Computed values

We ran DLPNO-CCSD(T)/CBS//B3LYP-D4 plus ωB97M-V/SMD solvation on H3O⁺-promoted acid hydrolysis of the Si–N bond at the Si(NH2)2-NH unit of the silicon nitride model ring Si(NH2)2NH(SiH2NH) in water (3 further explicit waters, etchant at 1 mol/L, associative path) (remark: this method missed its lab check) and found that its Gibbs energy change ΔG for forming the prereaction complex from the separated reactants at 25 °C is -9.7 kJ mol⁻¹, its ΔG_TS1 relative to the sum of the isolated reactants (Si–O bond making, T = 25 °C) is 5.5 kJ mol⁻¹, its ΔG of the first intermediate (adduct) vs. separated reactants at 25 °C is -5.0 kJ mol⁻¹, its second-intermediate free energy referenced to the free reactants (adduct, 25 °C) is -0.9 kJ mol⁻¹, its ΔG(INT3, adduct) vs. separated reactants at 25 °C is -63.8 kJ mol⁻¹ and its free energy of TS4 (2 hydrogen transfers) relative to the isolated reactants at 25 °C is -37.6 kJ mol⁻¹. When aqueous Si-O scission with F⁻ as the etching species (Si(OH)3-OSi(OSiH3)3 cluster for SiO2) (3 further explicit waters, etchant at 1 mol/L, associative path) is calculated with PBE0-D3(BJ)/SMD//B3LYP-D4 (remark: this method missed its lab check), the Gibbs energy change ΔG for forming the prereaction complex from the separated reactants at 25 °C is 5.4 kJ mol⁻¹, the ΔG_TS1 relative to the sum of the isolated reactants (Si–F bond making, T = 25 °C) is 35.6 kJ mol⁻¹, the free energy ΔG of the reaction intermediate referenced to infinitely separated reactants (adduct, 25 °C) is 20.6 kJ mol⁻¹, the relative free energy of TS2 at 25 °C (Si-O cleavage, separated reactants taken as zero) is 45.9 kJ mol⁻¹ and the product-complex free energy at 25 °C, referenced to the free reactants is 26.1 kJ mol⁻¹. When Si-O bond breaking by HF + H3O⁺ (aqueous, SiO_xN_y cluster model Si(OSiH3)2(NH2)-OSiH3) (3 further explicit waters, etchant at 1 mol/L, its parts already together, associative path) is calculated with LC-ωPBE-D3(BJ)/SMD//B3LYP-D4 (remark: this method missed its lab check), the Gibbs energy change ΔG for forming the prereaction complex from the separated reactants at 25 °C is -6.7 kJ mol⁻¹, the G_rel of the 1st TS (Si–F formation with 2-fold H transfer, 25 °C, separated reactants as reference) is 4.0 kJ mol⁻¹, the ΔG of the first intermediate (adduct) vs. separated reactants at 25 °C is -40.1 kJ mol⁻¹, the free energy of the second transition state (formation of the Si–O bond) relative to the isolated reactants at 25 °C is 0.5 kJ mol⁻¹, the second-intermediate free energy referenced to the free reactants (adduct, 25 °C) is -13.7 kJ mol⁻¹ and the ΔG(INT3, adduct) vs. separated reactants at 25 °C is -22.5 kJ mol⁻¹. When the aqueous In-N bond-breaking reaction between H3PO4 and the [In(OH)3-NH2]⁻ cluster model of InN in caustic solution (3 further explicit waters, etchant at 1 mol/L, a path on which the metal first binds the new group) is calculated with r2SCAN-D4/SMD//B3LYP-D4 (remark: this method missed its lab check; includes the metal's uptake of water; the metal may hold too few waters), the Gibbs energy change ΔG for forming the prereaction complex from the separated reactants at 25 °C is -135.0 kJ mol⁻¹, the ΔG_TS1 relative to the sum of the isolated reactants (In–O bond making, T = 25 °C) is -120.8 kJ mol⁻¹, the intermediate free energy referenced to the free reactants (bond not yet broken, entering group other than water bonded to the metal, 25 °C) is -154.5 kJ mol⁻¹, the relative free energy of TS2 at 25 °C (In-N cleavage, separated reactants taken as zero) is -102.7 kJ mol⁻¹ and the product-complex free energy at 25 °C, referenced to the free reactants is -128.4 kJ mol⁻¹. We ran ωB97M-V/C-PCM//B3LYP-D4 on Si–O bond scission in aqueous SiF3-OSi(OH)3, a molecular model of SiO2, by H2O with the aid of H2SO4 (3 further explicit waters, etchant at 1 mol/L, its parts already together, associative path) (remark: this method missed its lab check) and found that its Gibbs energy change ΔG for forming the prereaction complex from the separated reactants at 25 °C is 14.3 kJ mol⁻¹, its ΔG of the first intermediate (adduct) vs. separated reactants at 25 °C is 29.5 kJ mol⁻¹, its free energy of the second transition state (2 hydrogen transfers) with respect to the isolated reactants at 25 °C is 64.0 kJ mol⁻¹, its second-intermediate free energy referenced to the free reactants (adduct, 25 °C) is 49.3 kJ mol⁻¹, its free energy of the H-transfer transition state TS3 relative to the isolated reactants at 25 °C is 48.0 kJ mol⁻¹ and its ΔG(INT3, adduct) vs. separated reactants at 25 °C is 40.7 kJ mol⁻¹. We ran PBE0-D3(BJ)/SMD//B3LYP-D4 on the breaking of the Si-O bond in a cluster model of SiO2, Si(OSiH3)2(OH)-OH, on reaction with H3PO4 in the aqueous phase (3 further explicit waters, etchant at 1 mol/L, associative path) (remark: this method missed its lab check) and found that its Gibbs energy change ΔG for forming the prereaction complex from the separated reactants at 25 °C is 8.8 kJ mol⁻¹, its ΔG_TS1 relative to the sum of the isolated reactants (Si–O bond making, T = 25 °C) is 50.7 kJ mol⁻¹, its ΔG of the first intermediate (adduct) vs. separated reactants at 25 °C is 41.4 kJ mol⁻¹, its second-intermediate free energy referenced to the free reactants (adduct, 25 °C) is 58.2 kJ mol⁻¹, its G(TS3, Si-O breaking) − ΣG(isolated reactants) at 25 °C is 61.6 kJ mol⁻¹ and its product-complex free energy at 25 °C, referenced to the free reactants is 13.4 kJ mol⁻¹. We ran r2SCAN-D4/SMD//B3LYP-D4 on the aqueous cleavage of the Si-F bond of SiH3-F by water (3 further explicit waters, in pure water, associative path) (remark: this method missed its lab check) and found that its Gibbs energy change ΔG for forming the prereaction complex from the separated reactants at 25 °C is 19.6 kJ mol⁻¹, its ΔG of the first intermediate (adduct) vs. separated reactants at 25 °C is 17.1 kJ mol⁻¹, its second-intermediate free energy referenced to the free reactants (adduct, 25 °C) is 50.7 kJ mol⁻¹ and its product-complex free energy at 25 °C, referenced to the free reactants is 19.0 kJ mol⁻¹. When Si-Ge bond oxidation in SiGe (modeled as a SiH2F-GeH3 cluster) by peracetic acid (PAA) in aqueous solution (3 further explicit waters, etchant at 1 mol/L, multistep oxidation) is calculated with r2SCAN-D4/SMD//B3LYP-D4 (remark: this method missed its lab check), the Gibbs energy change ΔG for forming the prereaction complex from the separated reactants at 25 °C is 24.6 kJ mol⁻¹, the free energy ΔG of the reaction intermediate referenced to infinitely separated reactants (adduct, 25 °C) is 30.4 kJ mol⁻¹, the Gibbs energy of the second transition state relative to the separated reactants (Si-O forms, Ge-O forms, Si-Ge breaks and O-O breaks, 25 °C) is 27.1 kJ/mol and the product-complex free energy at 25 °C, referenced to the free reactants is -433.3 kJ mol⁻¹. When the cleavage by aqueous HF of the Hf–N bond in a Hf(OH)3-NH2 cluster modeling the oxidized surface of hafnium nitride (3 further explicit waters, etchant at 1 mol/L, a path on which the metal first binds the new group) is calculated with PBE0-D3(BJ)/SMD//B3LYP-D4 (remark: this method missed its lab check; includes the metal's uptake of water; the metal may hold too few waters), the Gibbs energy change ΔG for forming the prereaction complex from the separated reactants at 25 °C is -120.8 kJ mol⁻¹, the ΔG_TS1 relative to the sum of the isolated reactants (Hf–F bond making, T = 25 °C) is -76.3 kJ mol⁻¹, the intermediate free energy referenced to the free reactants (bond not yet broken, entering group other than water bonded to the metal, 25 °C) is -156.6 kJ mol⁻¹, the relative free energy of TS2 at 25 °C (Hf-N cleavage, separated reactants taken as zero) is -102.0 kJ mol⁻¹ and the product-complex free energy at 25 °C, referenced to the free reactants is -148.7 kJ mol⁻¹. We ran ωB97M-V/SMD//B3LYP-D4 on the aqueous oxidation of the Ge-Si bond of Ge(SiH3)(OH)2-SiH3 (a cluster model of SiGe) by ClO⁻ (3 further explicit waters, etchant at 1 mol/L, multistep oxidation) (remark: this method missed its lab check) and found that its Gibbs energy change ΔG for forming the prereaction complex from the separated reactants at 25 °C is 19.9 kJ mol⁻¹, its ΔG_TS1 relative to the sum of the isolated reactants (Si–O bond making, T = 25 °C) is 36.1 kJ mol⁻¹, its free energy of the intermediate before bond cleavage with respect to the isolated reactants at 25 °C is 33.4 kJ mol⁻¹, its Gibbs energy of the second transition state relative to the separated reactants (Ge-O forms, Ge-Si breaks and O-Cl breaks, 25 °C) is 41.7 kJ/mol and its product-complex free energy at 25 °C, referenced to the free reactants is -420.9 kJ mol⁻¹. We ran ωB97M-V/C-PCM//B3LYP-D4 on the aqueous oxidation of the Si-H bond of Si(AsH2)(SiH3)(OH)-H (a cluster model of silicon with arsenic) by HO2⁻ (3 further explicit waters, etchant at 1 mol/L, multistep oxidation) (remark: this method missed its lab check) and found that its Gibbs energy change ΔG for forming the prereaction complex from the separated reactants at 25 °C is -18.3 kJ mol⁻¹, its ΔG_TS1 relative to the sum of the isolated reactants (Si–O bond making, T = 25 °C) is 11.7 kJ mol⁻¹, its free energy ΔG of the reaction intermediate referenced to infinitely separated reactants (adduct, 25 °C) is -21.4 kJ mol⁻¹ and its product-complex free energy at 25 °C, referenced to the free reactants is -455.7 kJ mol⁻¹. We ran PBE0-D3(BJ)/SMD//B3LYP-D4 on the aqueous cleavage of the Si-Cl bond of SiCl2(OH)-Cl by water (helped by HF) (3 further explicit waters, etchant at 1 mol/L, associative path) (remark: this method missed its lab check) and found that its Gibbs energy change ΔG for forming the prereaction complex from the separated reactants at 25 °C is 19.1 kJ mol⁻¹, its first transition-state free energy with respect to infinitely separated reactants (silicon–oxygen bond formation and hydrogen transfer, 25 °C) is 50.9 kJ mol⁻¹, its ΔG of the first intermediate (adduct) vs. separated reactants at 25 °C is 31.2 kJ mol⁻¹, its free energy of the second transition state (2 hydrogen transfers) with respect to the isolated reactants at 25 °C is 31.2 kJ mol⁻¹, its second-intermediate free energy referenced to the free reactants (adduct, 25 °C) is 15.6 kJ mol⁻¹ and its Gibbs free energy of TS3 (Si-Cl bond cleavage and H transfer) relative to the separated reactants at 25 °C is 27.5 kJ mol⁻¹. We ran r2SCAN-D4/SMD//B3LYP-D4 on aqueous Sn-O scission with F⁻ as the etching species (Sn(OH)3-OSn(OH)3 cluster for SnO2) (4 further explicit waters, etchant at 1 mol/L, a path on which the metal first binds the new group) (remark: this method missed its lab check; includes the metal's uptake of water; the metal may hold too few waters; forms with a further bridge, which can be much lower, were left out) and found that its Gibbs energy change ΔG for forming the prereaction complex from the separated reactants at 25 °C is -99.0 kJ mol⁻¹, its G_rel of the 1st TS (Sn–F formation with 2-fold H transfer, 25 °C, separated reactants as reference) is -48.6 kJ mol⁻¹, its free energy of intermediate 1 (bond not yet cleaved, new ligand other than water bound to the metal) at 25 °C with respect to the separated reactants is -82.0 kJ mol⁻¹, its free energy of the second transition state (2 hydrogen transfers) with respect to the isolated reactants at 25 °C is -82.3 kJ mol⁻¹, its G_rel of intermediate 2 after coordination of a new non-water ligand to the metal and before bond cleavage (25 °C, reference: separated reactants) is -116.7 kJ mol⁻¹ and its G(TS3, Sn-O breaking) − ΣG(isolated reactants) at 25 °C is -74.8 kJ mol⁻¹. We ran ωB97M-V/C-PCM//B3LYP-D4 on Si–O bond cleavage in Si(OH)F2-OSiH3 (a cluster model of SiO2) by H2F3⁻ in aqueous solution (3 further explicit waters, etchant at 1 mol/L, associative path) (remark: this method missed its lab check) and found that its Gibbs energy change ΔG for forming the prereaction complex from the separated reactants at 25 °C is 28.0 kJ mol⁻¹, its G_rel of the 1st TS (Si–F formation with 2-fold H transfer, 25 °C, separated reactants as reference) is 31.7 kJ mol⁻¹, its ΔG of the first intermediate (adduct) vs. separated reactants at 25 °C is 12.0 kJ mol⁻¹, its Gibbs free energy of the second transition state (H transfer) relative to the separated reactants at 25 °C is 15.4 kJ mol⁻¹, its second-intermediate free energy referenced to the free reactants (adduct, 25 °C) is 10.6 kJ mol⁻¹ and its relative Gibbs energy of TS3 at 25 °C (Si-F bond formation and H transfer, separated reactants = 0) is 25.5 kJ mol⁻¹. When OH⁻-mediated cleavage of the Si–O bond of SiF2-O in cyclic SiF2O(SiH2O), a molecular model of strained SiO2, in water (3 further explicit waters, etchant at 1 mol/L, associative path) is calculated with DLPNO-CCSD(T)/CBS//B3LYP-D4 plus ωB97M-V/SMD solvation (remark: this method missed its lab check), the Gibbs energy change ΔG for forming the prereaction complex from the separated reactants at 25 °C is 37.8 kJ mol⁻¹, the free energy ΔG of the reaction intermediate referenced to infinitely separated reactants (adduct, 25 °C) is -118.5 kJ mol⁻¹, the relative free energy of TS2 at 25 °C (Si-O cleavage, separated reactants taken as zero) is -111.5 kJ mol⁻¹ and the product-complex free energy at 25 °C, referenced to the free reactants is -176.3 kJ mol⁻¹. When the aqueous oxidation of the Si-C bond of SiF3-CH3 (a cluster model of a low-k organosilicate) by HO2⁻ (3 further explicit waters, etchant at 1 mol/L, multistep oxidation) is calculated with LC-ωPBE-D3(BJ)/SMD//B3LYP-D4 (remark: this method missed its lab check), the Gibbs energy change ΔG for forming the prereaction complex from the separated reactants at 25 °C is 35.7 kJ mol⁻¹, the free energy ΔG of the reaction intermediate referenced to infinitely separated reactants (adduct, 25 °C) is -23.6 kJ mol⁻¹, the Gibbs energy of the second transition state relative to the separated reactants (Si-O forms, C-O forms, Si-C breaks, O-O breaks and H transfer, 25 °C) is 121.9 kJ/mol and the product-complex free energy at 25 °C, referenced to the free reactants is -384.6 kJ mol⁻¹. We ran r2SCAN-D4/SMD//B3LYP-D4 on the aqueous cleavage of the Si-N bond of Si(NH2)2(OH)-N(SiH3)2 (a cluster model of silicon nitride) by HF (3 further explicit waters, etchant at 1 mol/L, associative path) (remark: this method missed its lab check) and found that its Gibbs energy change ΔG for forming the prereaction complex from the separated reactants at 25 °C is -9.5 kJ mol⁻¹, its ΔG_TS1 relative to the sum of the isolated reactants (Si–F bond making, T = 25 °C) is 9.7 kJ mol⁻¹, its ΔG of the first intermediate (adduct) vs. separated reactants at 25 °C is -32.7 kJ mol⁻¹, its Gibbs free energy of the second transition state (H transfer) relative to the separated reactants at 25 °C is -8.7 kJ mol⁻¹, its second-intermediate free energy referenced to the free reactants (adduct, 25 °C) is -7.0 kJ mol⁻¹ and its relative Gibbs energy of TS3 at 25 °C (Si-O bond formation and H transfer, separated reactants = 0) is 6.6 kJ mol⁻¹. When the aqueous oxidation of the Si-Si bond of Si(AsH2)(SiH3)(OH)-SiH3 (a cluster model of silicon with arsenic) by peracetic acid (3 further explicit waters, etchant at 1 mol/L, multistep oxidation) is calculated with ωB97M-V/SMD//B3LYP-D4 (remark: this method missed its lab check), the Gibbs energy change ΔG for forming the prereaction complex from the separated reactants at 25 °C is 17.0 kJ mol⁻¹, the first transition-state free energy with respect to infinitely separated reactants (silicon–oxygen bond formation and hydrogen transfer, 25 °C) is 74.1 kJ mol⁻¹, the free energy ΔG of the reaction intermediate referenced to infinitely separated reactants (adduct, 25 °C) is 69.1 kJ mol⁻¹, the TS2 free energy at 25 °C referenced to infinitely separated reactants (Si-O bond making, Si-Si and O-O bond breaking) is 87.0 kJ mol⁻¹ and the product-complex free energy at 25 °C, referenced to the free reactants is -509.9 kJ mol⁻¹. We ran LC-ωPBE-D3(BJ)/SMD//B3LYP-D4 on Ge-H oxidation of Ge(GeH3)3-H (Ge cluster model) by H2O2(aq) (3 further explicit waters, etchant at 1 mol/L, one-step oxidation) (remark: this method missed its lab check) and found that its Gibbs energy change ΔG for forming the prereaction complex from the separated reactants at 25 °C is 26.4 kJ mol⁻¹, its ΔG‡ vs separated reactants (Ge–O and H–O formation, Ge–H and O–O cleavage, transfer of 4 H, 25 °C) is 173.3 kJ mol⁻¹ and its product-complex free energy at 25 °C, referenced to the free reactants is -335.4 kJ mol⁻¹. When the aqueous cleavage of the Si-Si bond of SiH3-SiH3 (a cluster model of silicon) by two HF (3 further explicit waters, etchant at 1 mol/L, its parts already together, direct path with no adduct) is calculated with LC-ωPBE-D3(BJ)/SMD//B3LYP-D4 (remark: this method missed its lab check), the Gibbs energy change ΔG for forming the prereaction complex from the separated reactants at 25 °C is 27.0 kJ mol⁻¹, the ΔGTS vs. isolated reactants (Si–F formation + Si–Si scission + 5 H transfers, T = 25 °C) is 132.3 kJ mol⁻¹ and the product-complex free energy at 25 °C, referenced to the free reactants is -44.9 kJ mol⁻¹. When the aqueous oxidation of the Si-H bond of Si(OSiH3)(SiH3)2-H (a cluster model of silicon's native oxide) by HO2⁻ (3 further explicit waters, etchant at 1 mol/L, multistep oxidation) is calculated with PBE0-D3(BJ)/SMD//B3LYP-D4 (remark: this method missed its lab check), the Gibbs energy change ΔG for forming the prereaction complex from the separated reactants at 25 °C is 22.3 kJ mol⁻¹, the free energy ΔG of the reaction intermediate referenced to infinitely separated reactants (adduct, 25 °C) is 2.6 kJ mol⁻¹, the ΔG(TS2) vs. separated reactants (H–O forming, Si–H and O–O breaking, 25 °C) is 43.2 kJ mol⁻¹ and the product-complex free energy at 25 °C, referenced to the free reactants is -443.5 kJ mol⁻¹. When acid hydrolysis of the Si–C bond in the low-k organosilicate cluster model Si(OH)F2-CH3 by aqueous H3O⁺ (3 further explicit waters, etchant at 1 mol/L, associative path) is calculated with LC-ωPBE-D3(BJ)/SMD//B3LYP-D4 (remark: this method missed its lab check; probably too high, as the hydronium must stay beside the bond), the Gibbs energy change ΔG for forming the prereaction complex from the separated reactants at 25 °C is 34.9 kJ mol⁻¹, the free energy ΔG of the reaction intermediate referenced to infinitely separated reactants (adduct, 25 °C) is 69.0 kJ mol⁻¹, the free energy of the second transition state (Si–C bond breaking, 3 hydrogen transfers) with respect to the isolated reactants at 25 °C is 188.3 kJ mol⁻¹ and the product-complex free energy at 25 °C, referenced to the free reactants is -32.9 kJ mol⁻¹. We ran LC-ωPBE-D3(BJ)/SMD//B3LYP-D4 on Sc-N bond breaking by HF(aq) plus H3O⁺(aq) in ScN modeled as a Sc(OH)2(H2O)-NHSc(OH)2(H2O) cluster (3 further explicit waters, etchant at 1 mol/L, its parts already together, a path on which the metal first binds the new group) (remark: this method missed its lab check; includes the metal's uptake of water; the metal may hold too few waters; forms with a further bridge, which can be much lower, were left out) and found that its Gibbs energy change ΔG for forming the prereaction complex from the separated reactants at 25 °C is -150.0 kJ mol⁻¹, its ΔG_TS1 relative to the sum of the isolated reactants (Sc–F bond making, T = 25 °C) is -107.9 kJ mol⁻¹, its intermediate free energy referenced to the free reactants (bond not yet broken, entering group other than water bonded to the metal, 25 °C) is -177.5 kJ mol⁻¹ and its product-complex free energy at 25 °C, referenced to the free reactants is -203.7 kJ mol⁻¹. We ran LC-ωPBE-D3(BJ)/SMD//B3LYP-D4 on Si–Si bond oxidation in Si(SiH3)F2-SiH3 (Si cluster model) by aqueous ClO⁻ (3 further explicit waters, etchant at 1 mol/L, multistep oxidation) (remark: this method missed its lab check) and found that its Gibbs energy change ΔG for forming the prereaction complex from the separated reactants at 25 °C is 36.2 kJ mol⁻¹, its free energy ΔG of the reaction intermediate referenced to infinitely separated reactants (adduct, 25 °C) is -6.3 kJ mol⁻¹, its Gibbs energy of the second transition state relative to the separated reactants (Si-O forms, Si-Si breaks and O-Cl breaks, 25 °C) is 33.5 kJ/mol and its product-complex free energy at 25 °C, referenced to the free reactants is -496.6 kJ mol⁻¹. We ran ωB97M-V/SMD//B3LYP-D4 on the aqueous cleavage of the Si-O bond of Si(OSiH3)3-OH (a cluster model of SiO2) by OH⁻ (3 further explicit waters, etchant at 1 mol/L, associative path) (remark: this method missed its lab check) and found that its Gibbs energy change ΔG for forming the prereaction complex from the separated reactants at 25 °C is -23.1 kJ mol⁻¹, its G_rel of the 1st TS (Si–O formation with 2-fold H transfer, 25 °C, separated reactants as reference) is 48.3 kJ mol⁻¹, its free energy ΔG of the reaction intermediate referenced to infinitely separated reactants (adduct, 25 °C) is -4.6 kJ mol⁻¹, its ΔG(TS2, Si–O cleavage + 2 H transfers) vs. separated reactants at 25 °C is 48.1 kJ mol⁻¹ and its product-complex free energy at 25 °C, referenced to the free reactants is -24.4 kJ mol⁻¹. When the aqueous cleavage of the Ga-O bond of Ga(OH)2(H2O)-OSi(OH)3 (a cluster model of a silicate of Ga) by water (3 further explicit waters, in pure water, hydrolysis) is calculated with r2SCAN-D4/SMD//B3LYP-D4 (remark: this method missed its lab check; includes the metal's uptake of water; the metal may hold too few waters; forms with a further bridge, which can be much lower, were left out), the Gibbs energy change ΔG for forming the prereaction complex from the separated reactants at 25 °C is -27.3 kJ mol⁻¹ and the product-complex free energy at 25 °C, referenced to the free reactants is -10.3 kJ mol⁻¹. When aqueous Si-Ge scission with F⁻ as the etching species (SiH(GeH3)(SiH3)-GeH3 cluster for SiGe) (3 further explicit waters, etchant at 1 mol/L, associative path) is calculated with ωB97M-V/SMD//B3LYP-D4 (remark: this method missed its lab check), the Gibbs energy change ΔG for forming the prereaction complex from the separated reactants at 25 °C is 34.9 kJ mol⁻¹, the ΔG_TS1 relative to the sum of the isolated reactants (Si–F bond making, T = 25 °C) is 56.4 kJ mol⁻¹, the ΔG of the first intermediate (adduct) vs. separated reactants at 25 °C is 51.0 kJ mol⁻¹, the Gibbs free energy change at 25 °C from the separated reactants to the second intermediate, with the bond broken and a new group bonded to the central atom is 72.6 kJ mol⁻¹, the relative Gibbs energy of TS3 at 25 °C (Si-O bond formation and H transfer, separated reactants = 0) is 95.0 kJ mol⁻¹ and the product-complex free energy at 25 °C, referenced to the free reactants is -8.7 kJ mol⁻¹. When the breaking of the Hf-O bond in a cluster model of HfO2, Hf(OH)2F-OHf(OH)3, on reaction with HCl in the aqueous phase (3 further explicit waters, etchant at 1 mol/L, its parts already together, a path on which the metal first binds the new group) is calculated with r2SCAN-D4/SMD//B3LYP-D4 (remark: this method missed its lab check; includes the metal's uptake of water; the metal may hold too few waters; forms with a further bridge, which can be much lower, were left out), the Gibbs energy change ΔG for forming the prereaction complex from the separated reactants at 25 °C is -110.7 kJ mol⁻¹, the ΔG_TS1 relative to the sum of the isolated reactants (Hf–Cl bond making, T = 25 °C) is -95.5 kJ mol⁻¹, the intermediate free energy referenced to the free reactants (bond not yet broken, entering group other than water bonded to the metal, 25 °C) is -136.6 kJ mol⁻¹, the relative free energy of TS2 at 25 °C (Hf-O cleavage, separated reactants taken as zero) is -85.6 kJ mol⁻¹ and the product-complex free energy at 25 °C, referenced to the free reactants is -93.6 kJ mol⁻¹. We ran PBE0-D3(BJ)/SMD//B3LYP-D4 on the aqueous oxidation of the Si-Ge bond of SiH2(GeH3)-GeH3 (a cluster model of SiGe) by HO2⁻ (3 further explicit waters, etchant at 1 mol/L, multistep oxidation) (remark: this method missed its lab check) and found that its Gibbs energy change ΔG for forming the prereaction complex from the separated reactants at 25 °C is 22.5 kJ mol⁻¹, its ΔG_TS1 relative to the sum of the isolated reactants (Si–O bond making, T = 25 °C) is 33.6 kJ mol⁻¹, its free energy ΔG of the reaction intermediate referenced to infinitely separated reactants (adduct, 25 °C) is 18.0 kJ mol⁻¹, its ΔG(TS2) vs. separated reactants (Ge–O forming, Si–Ge and O–O breaking, 25 °C) is 47.5 kJ mol⁻¹ and its product-complex free energy at 25 °C, referenced to the free reactants is -398.2 kJ mol⁻¹. When the aqueous cleavage of the Si-O bond of Si(OH)3-OSiH3 (a cluster model of SiO2) by water (helped by acetic acid) (3 further explicit waters, etchant at 1 mol/L, associative path) is calculated with LC-ωPBE-D3(BJ)/SMD//B3LYP-D4 (remark: this method missed its lab check), the Gibbs energy change ΔG for forming the prereaction complex from the separated reactants at 25 °C is 13.0 kJ mol⁻¹, the ΔG_TS1 relative to the sum of the isolated reactants (Si–O bond making, T = 25 °C) is 63.6 kJ mol⁻¹, the ΔG of the first intermediate (adduct) vs. separated reactants at 25 °C is 56.6 kJ mol⁻¹, the Gibbs free energy of the second transition state (H transfer) relative to the separated reactants at 25 °C is 74.2 kJ mol⁻¹, the second-intermediate free energy referenced to the free reactants (adduct, 25 °C) is 75.6 kJ mol⁻¹ and the ΔG(INT3, adduct) vs. separated reactants at 25 °C is 71.0 kJ mol⁻¹. When In–As bond oxidation in In(OH)2(H2O)-AsH2 (InAs cluster model) by aqueous H2O2 (3 further explicit waters, etchant at 1 mol/L, multistep oxidation) is calculated with PBE0-D3(BJ)/SMD//B3LYP-D4 (remark: this method missed its lab check; includes the metal's uptake of water; the metal may hold too few waters), the Gibbs energy change ΔG for forming the prereaction complex from the separated reactants at 25 °C is -20.2 kJ mol⁻¹, the Gibbs energy of the first transition state relative to the separated reactants (As-O forms, O-O breaks and 2 H transfers, 25 °C) is 86.0 kJ/mol, the Gibbs energy of the first intermediate relative to the separated reactants (with the bond whole and no new group other than water on the metal after the oxidant has split, 25 °C) is -247.0 kJ/mol, the free energy of the second transition state (2 hydrogen transfers) with respect to the isolated reactants at 25 °C is -244.0 kJ mol⁻¹, the Gibbs energy of the second intermediate relative to the separated reactants (with the bond whole and no new group other than water on the metal after the oxidant has split, 25 °C) is -262.0 kJ/mol and the G(TS3, In-As breaking) − ΣG(isolated reactants) at 25 °C is -232.6 kJ mol⁻¹. When the reaction SiH(SiH3)2-SiH3 + H2O (Si-Si cleavage, aqueous, Si cluster model) (3 further explicit waters, in pure water, direct path with no adduct) is calculated with r2SCAN-D4/SMD//B3LYP-D4 (remark: this method missed its lab check), the Gibbs energy change ΔG for forming the prereaction complex from the separated reactants at 25 °C is 21.5 kJ mol⁻¹, the Gibbs free energy of TS1 (Si–O formation, Si–Si cleavage and H transfer) relative to the separated reactants at 25 °C is 138.1 kJ mol⁻¹, the Gibbs free energy of the intermediate (bond cleaved, new group on the central atom) relative to the separated reactants at 25 °C is 124.5 kJ mol⁻¹ and the product-complex free energy at 25 °C, referenced to the free reactants is -23.9 kJ mol⁻¹.